First-principles data

Compound & System & Method & Remark & Segregation energy from its most stable site in bulk Rh (negative if bound) (most stable site) [eV] \\
\hline
C at the grain boundary of a Σ7 (321)[-111] symmetric tilt bicrystal of fcc Rh & solute coverage of 1.23 nm⁻² & RPBE & the same calculation in r2SCAN missed its lab check & -0.36 \\